K2PbSSe (P2_1/m, monoclinic); DFT-HSE06; computed band gap Eg: 1.73 eV
Ag2CdSiS3Te (Cm); DFT-PBEsol; computed maximum bandgap in the neighbourhood of the Fermi energy: 0.499 eV; computed E_LUMO − E_HOMO: 0.499 eV
Sc5GeS5 (C2/m, monoclinic), (010) surface, d_slab = 7.8 Å; r²SCAN+D3(BJ)-ATM; DOS within ~0.2 eV of EF: 0.310 states/eV per atom
Ti2Si (P-62m), (10-10) surface, 11.8 Å film; DFT (LDA); DOS within ~0.2 eV of EF: 0.980 states/eV per atom
alpha-arsenic telluride (C2/m, monoclinic), Pt_As (6-fold site), 1/12 substitution; HSE06+D3(BJ); computed maximum bandgap in the neighbourhood of the Fermi energy: 0.754 eV; computed E_LUMO − E_HOMO: 0.000 eV [experimental value: undoped As2Te3 (monoclinic, C2/m): band gap 1.0 eV (0 K)]
YUBi2 (P4/mmm, tetragonal); DFT (LDA); DOS within ~0.4 eV of EF: 2.018 states/eV per atom; electron spin polarization in an energy window around EF: 82.74 %; maximum spin magnetic moment on a single atom: 2.272 Bohr magnetons
Sr2Cu, (110) slab, thickness: approx. 8 Å; DFT (LDA); computed band gap Eg: 0.00 eV
MgMnHfSe4 (Imma, orthorhombic), In_Mn, 1/4 substitution; r²SCAN+rVV10 (remark: doubtful: it includes the strain energy of another functional's geometry); substitutional energy: 0.95 eV
FeCoNi4S8 (I-4m2, tetragonal), V_S^0 (next to 1 Co and 3 Ni), 28-atom supercell, elemental reference states; DFT (LDA) (remark: doubtful: it includes the strain energy of another functional's geometry); defect formation enthalpy ΔHf: 2.73 eV
TaSn3S2Se6 (P3m1, trigonal), V_S^0 (next to 3 Ta), 36-atom supercell, elemental reference states; PET-MAD-S 1.6 (machine-learned potential) (remark: doubtful: it includes the strain energy of another functional's geometry); defect formation enthalpy ΔHf: 2.68 eV
Mg4YAg (Pmma, orthorhombic), (001) surface, d_slab = 22.9 Å; DFT-r2SCAN; DOS within ~0.2 eV of EF: 0.552 states/eV per atom
CuMnZrS4 (Imma, orthorhombic), V_Zr^0, 28-atom supercell, elemental reference states; MACE-MPA-0 (machine-learned potential); defect formation enthalpy ΔHf: 5.92 eV
FeSi2 (iron disilicide) (P4/mmm, tetragonal), Be_Si, 1/16 substitution; MACE-MPA-0 (machine-learned potential); substitutional energy: 0.19 eV
SrZnBiSb (I4/mmm, tetragonal), (100) surface, d_slab = 11.2 Å; AM05; computed band gap Eg: 0.00 eV
Sc2CoSiGe (C2/m, monoclinic), (010) surface, d_slab = 5.9 Å; DFT-HSE06; work function Φ: 3.99 eV
MgAu5Al (P4/mmm, tetragonal), Ag_Au (12-fold site), 1/20 substitution; AM05; DOS within ~0.4 eV of EF: 0.288 states/eV per atom
HfPt4In (P21/m), neutral Ar interstitial, 24-atom cell; DFT-PBEsol; DOS within ~0.4 eV of EF: 0.327 states/eV per atom
AcLaS4 (Cm), (010) surface, 7.7 Å film; DFT-PBEsol; VBM depth below vacuum: 4.39 eV
PtSi2 (Pnnm, orthorhombic), (100) surface, d_slab = 11.3 Å; HSE12+SOC; DOS within ~0.2 eV of EF: 0.291 states/eV per atom
TcBr3 (technetium tribromide) (Pmmn, orthorhombic), V_Tc^0, 32-atom simulation cell; r²SCAN+rVV10; average outward displacement of the defect's nearest neighbors: 0.057 angstrom; maximum change in position of a host atom: 0.183 angstrom
In5Ga3TeSe7 (P3m1, trigonal), Te_Ga^0 (site 2 of 3), 48-atom simulation cell; HSE06+D3(BJ); computed maximum bandgap in the neighbourhood of the Fermi energy: 0.590 eV; computed E_LUMO − E_HOMO: 0.000 eV
trirutile Ta2VO6, (100) surface, d_slab = 4.8 Å; DFT-PBEsol (remark: not the ground state); surface energy γ: 1.19 J/m2
Pt4Cu2InGa (I4/mmm, tetragonal); DFT-r2SCAN; bulk modulus B: 201 GPa
Ti2Nb2CN3 (P4/mmm, tetragonal), (110) surface, d_slab = 8.6 Å; DFT-r2SCAN; surface energy γ: 1.45 J/m2